Calculated properties

compound & symmetry & system & method & remark & total magnetic moment per atom [μB per atom] & expt. \\
\hline
Fe$_{3}$Co$_{5}$ & I4/mmm, no. 139 & - & HISS & - & 2.38 & - \\
FeCo$_{3}$Ga$_{2}$ & P4/mmm, no. 123 & - & vdW-DF-cx & - & 0.86 & - \\
MoFe$_{4}$ & I4/m, no. 87 & (110) surface, slab thickness = 4.5 Å & DFT-r2SCAN & doubtful & 2.12 & - \\
HfVO$_{4}$ & P2$_{1}$/c, no. 14 & (010) surface, slab thickness = 7.7 Å & HISS & - & 0.17 & - \\
SrCu$_{3}$O$_{4}$ & Cmmm, no. 65 & - & r2SCAN+D4 & - & 0.12 & - \\
Co$_{2}$CuAl$_{3}$ & P4/mmm, no. 123 & (110) surface, slab thickness = 4.0 Å & DFT-PBEsol & - & 0.22 & - \\
GdScO$_{3}$ & P2$_{1}$/m, no. 11 & (001) surface, slab thickness = 12.0 Å & HSE12s & - & 1.40 & - \\
TiVAl2 & P4/mmm & (110) surface, 3.8 Å film & DFT-r2SCAN & - & 0.18 & - \\
Fe$_{3}$GeTe$_{2}$ & P6$_{3}$/mmc, no. 194 & two-dimensional structure, N = 2 layers & DFT (LDA) & - & 0.99 & - \\
WCo5Pt6 & Cmmm & - & DFT-r2SCAN & - & 0.89 & - \\
cotunnite-type MnF$_{2}$ & - & (001) surface, slab thickness = 13.7 Å & DFT-r2SCAN & not the ground state & 1.67 & - \\
Ti3CrCuTe8 & R3m & - & DFT-r2SCAN & - & 0.24 & - \\
C1b MnRhSb & - & (110) surface, slab thickness = 10.6 Å & DFT-HSE06 & - & 1.37 & - \\
FePd$_{2}$Cu & P4/mmm, no. 123 & (110) surface, slab thickness = 5.8 Å & DFT-PBEsol & - & 0.93 & - \\
Fe$_{8}$N & - & film, in (101) orientation,, ca. 8 Å thick, outermost iron exchanged for aluminum & DFT-PBEsol & - & 1.69 & - \\
VCrMnSi & F-43m, no. 216 & - & r2SCAN-L & doubtful & 0.50 & - \\
Ga2V2O7 & C2/m & (110) surface, 14.6 Å film & DFT-r2SCAN & - & 0.18 & - \\
Cr$_{2}$Ti$_{4}$TaNbN$_{8}$ & C2/m, no. 12 & - & DFT-PBEsol & - & 0.17 & - \\
NaCoNi$_{2}$O$_{6}$ & C2/m, no. 12 & (010) surface, slab thickness = 12.5 Å & LDA+U & - & 0.13 & - \\
Ti2WCo3Ge3 & Amm2 & - & HSEsol & - & 0.34 & - \\
TiMnFePt & F-43m & - & AM05 & - & 1.23 & - \\
ZrNi$_{5}$Pt$_{3}$ & Imm2, no. 44 & - & N12 & - & 0.17 & - \\
SnTaVS$_{6}$ & Cm, no. 8 & two-dimensional structure, N = 2 layers & DFT (LDA) & - & 0.17 & - \\
MnNi$_{3}$ & R-3m, no. 166 & - & DFT-r2SCAN & - & 1.40 & MnNi3 (Pm-3m): saturation moment per atom 1.015 μB (ordered, annealed 3 weeks at 470 C, extrapolated to infinite field and 0 K, specific magnetization) \\